DFT results

DFT-PBEsol predicts that a hexagonal Ni3Ti3Ge2Si(10-10) slab (P-62m) (16.0 Å film) has a density of states within about 0.2 eV of the Fermi level of 0.832 states/eV per atom.
HISS predicts that a (110) film of LaAgCu (about 8 Å thick (on the ordered crystal's own axes), with Sc for the outermost La) has a density of states within about 0.2 eV of the Fermi level of 0.541 states/eV per atom.
DFT-PBEsol predicts that the (100) surface of BaBi5 (Immm) (10.1 Å film) (remark: doubtful) has a density of states within about 0.2 eV of the Fermi level of 0.640 states/eV per atom.
DFT-PBEsol gives a tetragonal SnV2(110) slab (I4/mmm) (6.9 Å film) a density of states within about 0.2 eV of the Fermi level of 1.415 states/eV per atom.
MS1 gives a (101)-oriented film of BiSr2F2 (about 8 Å thick (on the ordered crystal's own axes), with Cl for the outermost F) a density of states within about 0.2 eV of the Fermi level of 0.302 states/eV per atom.
DFT-PBEsol gives an orthorhombic Zn8Ag2Ir(001) slab (Immm) (11.4 Å film) (remark: doubtful) a density of states within about 0.2 eV of the Fermi level of 0.334 states/eV per atom.
DFT-HSE06 predicts that a (010)-oriented film of Sn2Al2GaRhSc3 (about 12 Å thick ({10-10} on the underlying hexagonal axes)) has a density of states within about 0.2 eV of the Fermi level of 0.339 states/eV per atom.
r2SCAN+SOC gives tetragonal In2GeSTe2 (I4mm) a density of states within about 0.2 eV of the Fermi level of 0.438 states/eV per atom.
DFT-r2SCAN gives hexagonal Ag3Y3Si2Ge (P-62m) a density of states within about 0.2 eV of the Fermi level of 0.132 states/eV per atom.
DFT-PBEsol predicts that orthorhombic Ni4Nb (Imma) has a density of states within about 0.2 eV of the Fermi level of 0.535 states/eV per atom.
DFT-r2SCAN predicts that Ni2GeSi (P21/m) has a density of states within about 0.2 eV of the Fermi level of 0.261 states/eV per atom.
DFT-HSE06 predicts that hexagonal Zn6AgPd2 (P-62m) has a density of states within about 0.2 eV of the Fermi level of 0.234 states/eV per atom.